According to the study of doping limits (r2SCAN, against HSE06's band edges), WZr3N6 (space group Cmc2_1) has an n-type doping limit below the CBM of -0.16 eV and a p-type pinning energy relative to the VBM of 1.14 eV.
At the the study of doping limits (r2SCAN+rVV10, against HSE06's band edges) level, SrB2S4 (space group P2_1/c) shows an n-type doping limit below the CBM of 1.53 eV and a p-type pinning energy relative to the VBM of -0.01 eV.